DFT results

1. Fe3Rh4Ge (#123), pressurized to 8 GPa: PBEsol lowest ω_opt(Γ) (< 0 if imaginary) 121.4 cm⁻¹
2. In3PSb2 (P3m1): PBEsol lowest ω_opt(Γ) (< 0 if imaginary) 29.66 cm⁻¹
3. BeCd3Te4 (Pmm2): PBEsol lowest ω_opt(Γ) (< 0 if imaginary) 31.50 cm⁻¹, average κL at 300 K 4.182 W/(m K), Tr(κL)/3 at 300 K with zero isotopic mass variance 4.251 W/(m K)
4. In3Ga2AlP6 (#115): PET-OMat-S (machine-learned potential) lowest ω_opt(Γ) (< 0 if imaginary) 52.05 cm⁻¹, average κL at 300 K 33.25 W/(m K), lattice thermal conductivity κ⊥ (normal to c) at 300 K 38.53 W/(m K), phonon thermal conductivity along the c-axis at 300 K 22.69 W/(m K), Tr(κL)/3 at 300 K with zero isotopic mass variance 33.74 W/(m K)
5. Al3Ru2 (#164), keeping the Al3Ni2 lattice: HSE06 lowest ω_opt(Γ) (< 0 if imaginary) 172.3 cm⁻¹
6. Cr7Ge (Pm-3): PET-OMat-S (machine-learned potential) lowest ω_opt(Γ) (< 0 if imaginary) 152.7 cm⁻¹
7. Au2Cu2SnSb (#107): MACE-MPA-0 (machine-learned potential) lowest ω_opt(Γ) (< 0 if imaginary) 28.43 cm⁻¹
8. Cs3TeO3F3 (#146): r2SCAN+D4 lowest ω_opt(Γ) (< 0 if imaginary) 32.37 cm⁻¹, mean high-frequency relative permittivity 2.604, isotropically averaged refractive index n(λ → ∞) 1.614, extraordinary minus ordinary refractive index -0.013
9. HgP2 (#194), pressurized to 2 GPa: vdW-DF (remark: doubtful: it relaxed to a cell whose proportions differ from the given one's by over 8%) lowest ω_opt(Γ) (< 0 if imaginary) 17.28 cm⁻¹
10. diyttrium triselenide (#11): PBEsol lowest ω_opt(Γ) (< 0 if imaginary) 48.40 cm⁻¹
11. SnBr2I2 (#15), pressurized to 4.5 GPa: SevenNet-0+D3(BJ) (machine-learned potential) lowest ω_opt(Γ) (< 0 if imaginary) 27.78 cm⁻¹
12. Ba2NiAgAs2 (#187): PBEsol lowest ω_opt(Γ) (< 0 if imaginary) 64.36 cm⁻¹
13. Si2CN4 (#41), (001) biaxial strain, ε∥ = +1%, ε⊥ = 0: r2SCAN lowest ω_opt(Γ) (< 0 if imaginary) 119.4 cm⁻¹, mean high-frequency relative permittivity 3.348, isotropically averaged refractive index n(λ → ∞) 1.830
14. MgAgGaTe3 (#8): r2SCAN lowest ω_opt(Γ) (< 0 if imaginary) 31.64 cm⁻¹, average κL at 300 K 2.417 W/(m K), Tr(κL)/3 at 300 K with zero isotopic mass variance 2.440 W/(m K)
15. potassium tellurate(IV) (#150): MACE-MPA-0 (machine-learned potential) lowest ω_opt(Γ) (< 0 if imaginary) 56.64 cm⁻¹
16. BaNiZnBr6 (#149): r2SCAN lowest ω_opt(Γ) (< 0 if imaginary) 42.57 cm⁻¹
17. Ga2AlP3 (#156): HSE06 lowest ω_opt(Γ) (< 0 if imaginary) 53.01 cm⁻¹
18. ScAl2N3 (#156), pressurized to 4 GPa: PBEsol lowest ω_opt(Γ) (< 0 if imaginary) 112.5 cm⁻¹, average κL at 300 K 90.10 W/(m K), lattice thermal conductivity κ⊥ (normal to c) at 300 K 112.5 W/(m K), phonon thermal conductivity along the c-axis at 300 K 45.34 W/(m K), Tr(κL)/3 at 300 K with zero isotopic mass variance 90.18 W/(m K)
19. 3R-WS2 (R3m), +3.6% shear strain between [11-20] and [1-100]: PET-OMat-S+D3(BJ) (machine-learned potential) lowest ω_opt(Γ) (< 0 if imaginary) 290.1 cm⁻¹
20. ZrRh2Au (#123), keeping the ZrRh2Cu lattice: r2SCAN lowest ω_opt(Γ) (< 0 if imaginary) 144.6 cm⁻¹
21. GaAlB2P4 (Amm2), -1% biaxial strain in the (001) plane: PBEsol lowest ω_opt(Γ) (< 0 if imaginary) 97.41 cm⁻¹
22. Cu3Au-type PtCu3, +1% uniaxial deformation along [110]: r2SCAN lowest ω_opt(Γ) (< 0 if imaginary) 135.9 cm⁻¹
23. HfRuIrAl (F-43m): MACE-MPA-0 (machine-learned potential) lowest ω_opt(Γ) (< 0 if imaginary) 159.0 cm⁻¹
24. kesterite-type copper zinc tin selenide, applied [110]–[001] shear of +1.5%: r2SCAN lowest ω_opt(Γ) (< 0 if imaginary) 60.95 cm⁻¹